First-principles data

1. Tl$_{2}$Ca$_{3}$Cl$_{8}$ (C2/m): HSE06 theoretical least direct gap 5.65 eV, theoretical band gap with spin-orbit coupling 5.26 eV, theoretical least direct gap with spin-orbit coupling 5.27 eV
2. KNa$_{2}$ZnF$_{6}$ (P2$_{1}$/c): HSE06 theoretical least direct gap 1.28 eV